MAX-phase V2GaN | r2SCAN meta-GGA | bulk modulus 159 GPa
AuGe5Te4 (space group R-3m, no. 166) | r2SCAN meta-GGA | bulk modulus 57 GPa
SmNiH3 (space group Cmcm, no. 63) | r2SCAN meta-GGA | bulk modulus 101 GPa
YAuH2 (space group P4/nmm, no. 129) | DFT (PBEsol) | bulk modulus 104 GPa
RaMoO4 (space group P21/c) | r2SCAN+U | bulk modulus 36 GPa
Rb2AgTaSe4 (space group Fddd, no. 70) | r2SCAN+rVV10 | bulk modulus 19 GPa
NiGe2SiO7 (space group P1, no. 1) | DFT (PBEsol) | bulk modulus 151 GPa
ScZrC2 (space group R-3m, no. 166) | r2SCAN meta-GGA | bulk modulus 190 GPa
tin(IV) oxide (space group Fd-3m, no. 227) | r2SCAN+rVV10 | bulk modulus 88 GPa; vs experiment: SnO2 (P42/mnm): bulk modulus = 205 GPa
Li16Cu32GaGe3Si12 (space group Im-3m, no. 229) | DFT (PBEsol) | bulk modulus 116 GPa
As2Se2S (space group C2/m, no. 12) | r2SCAN+rVV10 | bulk modulus 25 GPa
CaMgMn2O4 (space group Pmn2_1, no. 31) | r2SCAN meta-GGA | bulk modulus 110 GPa
zinc dinitrate (space group R-3, no. 148) | r2SCAN+rVV10 | bulk modulus 32 GPa
Cu2CdZnTe4 (space group Pmn2_1, no. 31) | r2SCAN meta-GGA | bulk modulus 51 GPa
LuCu6Ta7O22 (space group C2, no. 5) | r2SCAN meta-GGA | bulk modulus 205 GPa
carborundum (space group R-3, no. 148) | r2SCAN meta-GGA | bulk modulus 141 GPa; vs experiment: SiC (phase not stated): bulk modulus = 214 GPa (ceramic, armour-grade tile, density 3.155 g/cm3, ultrasonic)